GGA-PBEsol predicts that adsorbed atomic F on the (111) surface of Cu in Fm-3m (unreconstructed, with the B step (close-packed, with a triangular microfacet), on the vicinal (332) surface with terraces 11.7 Å wide, one F per 7.6 Å of step, with F in the terrace's middle, in an fcc hollow, bonded to 3 Cu of the terrace) (remark: converged only to about 0.04 eV) has a change in work function (Φ − Φ_clean) of 0.17 eV.